the reaction CH3OH* → CH3O* + H* on Mo(110) precovered with 2.9 (CH3)3CN per nm², 1.75 nm² cell by optB88-vdW//rev-vdW-DF2 (remark: not checked against measurements) -> reaction energy (each species adsorbed separately) -1.64 eV
gas-phase transition state leading from RhCl(CO)<sub>2</sub> and HBr to the oxidative-addition product RhHBrCl(CO)<sub>2</sub>, singlet path by ωB97X-D3(BJ) -> Br-H distance (breaking bond) 1.80 Å, Br-H Mayer bond order (breaking bond) 0.40, Rh-Br distance (forming bond) 2.46 Å, Rh-Br Mayer bond order (forming bond) 0.68, Rh-H distance (forming bond) 1.61 Å, Rh-H Mayer bond order (forming bond) 0.58
cleavage of the Ge–Ge bond in Ge(GeH<sub>3</sub>)(OH)<sub>2</sub>-GeH<sub>3</sub> (Ge cluster model) by F⁻ in aqueous solution, 6 further explicit waters, etchant at 1 mol/L, associative path by ωB97M-V/C-PCM//B3LYP-D4 (remark: this method missed its lab check; ωB97M-V's barriers for Ge and SiGe are far above those from measured etch rates) -> Gibbs energy barrier at 25 °C (largest rise from the reactants or any minimum reached first) 98.1 kJ/mol, log10 of the Eyring rate per bond in s⁻¹ (25 °C, 1 mol/L of etchant) -4.4
alpha-aluminium oxide (space group R-3c), tellurium replacing oxygen, net spin 1 μB at charge -1 and 0 μB at charge -2 by HISS (remark: one charge is never the lowest (negative U); this method missed its lab check) -> transition level above valence band (-1/-2) 8.52 eV, transition level below conduction band (-1/-2) 0.93 eV
elementary step Rh(CH<sub>2</sub>CHCH<sub>2</sub>)(CO)<sub>2</sub>* + O* → Rh(CO)<sub>2</sub>* + CH<sub>2</sub>CHCH<sub>2</sub>O* on Rh(111) by harmonic transition-state theory on optB88-vdW//rev-vdW-DF2 (remark: the same calculation in rev-vdW-DF2 missed its lab check on barriers; a ligand is bound by another atom than usual; the saddle is only one stage's, and another may be higher; DFT didn't follow the whole path) -> log10 of the backward rate constant in s⁻¹ (300 °C, per site at unit coverages) 5.9
IrAl (CsCl prototype), Σ3 (111)[1-10] symmetric tilt grain boundary, Ta on Ir site, substituting on the most compressed Ir site, one solute atom per 0.62 nm² by DFT-r2SCAN (remark: not checked against measurements) -> segregation energy from a substitutional site in bulk IrAl (negative if bound) -1.31 eV
bare anatase TiO2(101), F atom (bonded to C; one of 5 alike) of intact adsorbed hexafluoroacetylacetone (enol), coverage 0.86 per nm² by PBEsol ΔSCF on r2SCAN+rVV10 geometries (remark: not checked against measurements; at best metastable, as a reacted form is lower) -> core-level F 1s binding-energy shift (relative to F bonded to C in gaseous Hhfac, a mean over 5 such atoms) -0.87 eV
trigonal W<sub>2</sub>C (tungsten hemicarbide) (space group P-31m), Zr in solid solution, rich limits set by the pure elements or spontaneous vacancies, ignoring other compounds by DFT-r2SCAN (remark: this method missed its lab check) -> equilibrium activation energy of diffusion by W vacancies, from its most stable site (W-rich) 4.44 eV, equilibrium activation energy of diffusion by W vacancies, from its most stable site (C-rich) 4.40 eV
2H-molybdenum(IV) sulfide, fluorine–oxygen complex (F<sub>S</sub>–O<sub>S</sub>), 2H polytype, at the measured lattice, charge -1, Cs symmetry, local vibrational mode: the 4th highest of 4, in a phonon gap by DFT-r2SCAN -> share of the mode's kinetic energy (on the defect's F) 0.76, angle of the motion from the c axis (for the defect's F) 74 degrees
the gas-phase reaction HfCpCl3 + SiCl(OSiH3)3 → HfCl4 + Si(OSiH3)3(cyclo[CHCHCHCHCH]), second reactant: a molecular model of a chloride; surface modeled: silica by transition-state theory with Eckart tunneling on ωB97M-V//ωB97X-D3(BJ) (remark: not checked against measurements) -> log10 of the reaction probability per collision (100 °C, high-pressure limit) -36.3, log10 of the reaction probability per collision (200 °C, high-pressure limit) -30.4, log10 of the reaction probability per collision (300 °C, high-pressure limit) -26.5, log10 of the reaction probability per collision (400 °C, high-pressure limit) -23.7
bare MgO(100), band of the antisymmetric deformation of CH3 bonded to Si (mixed with the antisymmetric deformation of CH3 bonded to N; 3 modes per cell) at the reacting site after the step SiMe3(NMe2) → SiMe3* + NMe2*, 1.4 nm² cell by HSE06-D3(BJ) (remark: not checked against measurements; the product may have lower forms) -> infrared intensity (per cell, field normal to the surface) 3.1 km/mol
cubic C (carbon) (space group Fd-3m), vacancy–vacancy complex (v<sub>C</sub>–v<sub>C</sub>), net spin 1 μB at charge -1 and 0 μB at charge -2 by HISS (remark: the spin is unsure; may be a broken-symmetry spin state) -> mass-weighted displacement ΔQ between the charge states (-1/-2) 0.35 amu^½ Å, largest displacement of an atom between the charge states (-1/-2) 0.06 Å